According to r2SCAN+rVV10//rev-vdW-DF2, Rh(cod)Cp adsorbed on Rh(111) precovered with 7.6 O per nm² (1.57 nm² cell, cod: 1,5-cyclooctadiene) (remark: the same calculation in rev-vdW-DF2 missed its lab check on clean surfaces; the search may have missed a lower arrangement of the layer; the slab's lower magnetic state isn't used) has a formation energy (against Rh(cod)Cp(g)) of -1.51 eV and a weakening of adsorption relative to the clean surface (positive if weaker) of 0.42 eV. According to ωB97M-V//r2SCAN+rVV10 with a CCSD(T) cluster correction, the reaction SiH2CH3* → SiH* + CH4(g) (elimination from an adsorbed fragment; the group's CH3 leaves with one of its own H atoms) at two bonded surface atoms (Ge-SiH2CH3 and Ge-H) on otherwise H-passivated Si(110) surface (cell cross-section 1.25 nm² parallel to the surface) (remark: not checked against measurements) has an activation barrier relative to the start of the reaction pathway of 2.93 eV and a reverse activation energy from the adsorbed products of 1.08 eV. At the LAK + Landauer transport level, P at the (11-24)[1-100] symmetric tilt grain boundary in hcp Ru (interstitial site, solute coverage 3.1 atoms/nm²) (remark: the same calculation in r2SCAN missed its lab check on pure metals' clean boundaries; may not be converged) shows a solute contribution to the specific grain boundary resistance of -0.098 fΩ m², a Sharvin-corrected specific resistance of 0.651 fΩ m², a mean electron reflection probability of 53.5 % and a G/A (Landauer) of 0.8215 ×10¹⁵ S/m². According to r2SCAN on r2SCAN+rVV10 geometries, reacted 3-hexyne (turned into C7H13 (with CH3 from the slab, on Si)) on SiO2 (amorphous, Si-CH3 coverage 4.1 nm⁻²) (coverage = 0.69/nm2) (remark: one small patch, and a learned potential made the glass; other products may be lower) has a change in vacuum level on adsorption (after minus before) of -0.07 eV. At the HSE level, an O–Al defect pair (O_i–Al_Ga) in beta-Ga2O3 (q = +1, S = 1/2, 6-fold coordinated Ga site with a mean O–Ga distance of 2.00 Å, approximate C1 symmetry) shows a spin population summed over all Al atoms of 0.00 electrons, a spin population summed over all Ga atoms of -0.01 electrons and a spin population summed over all O atoms of 1.01 electrons. At the HSE level, Nb substituting for La in hexagonal La2O3 (using elemental reference phases for the atomic chemical potentials) (remark: a hybrid suits this metal reservoir poorly; not checked against measurements) shows a defect formation energy at mid-gap of 1.68 eV, a preferred defect charge q with the electron chemical potential at mid-gap of 2 e, an E_f(q = +2, E_F = E_VBM) of -3.59 eV, an E_f(q = +1, E_F = E_VBM) of 0.22 eV, an E_f(q = -1, E_F = E_VBM) of 8.77 eV and an E_f(q = -2, E_F = E_VBM) of 13.78 eV. According to rev-vdW-DF2//PBE0-D3(BJ), the gas-phase reaction Hf(N(CH3)2)3Cp → HfH(N(CH3)2)2Cp + CH3NCH2 (remark: the same calculation in ωB97M-V missed its lab check on main-group barriers) has an activation enthalpy ΔH‡ at 298 K, one step of 181.6 kJ mol⁻¹. At the DD-r2SCAN level, a Fe interstitial defect in β-Si3N4 in P63/m (total spin moment of 2 μB in the 0 charge state and 3 μB in the -1 charge state, with a metastable structure in the -1 charge state) shows a (0/-1) thermodynamic transition level above the valence band edge of 5.71 eV and a (0/-1) thermodynamic transition level below the conduction band edge of 1.24 eV.